Crystal, Symmetry, Case, Functional, Atomic volume [Å3/atom]
Cu2ZnSiSe2Te2, Fmm2, +1% uniaxial strain along [001], DFT (r2SCAN), 23.9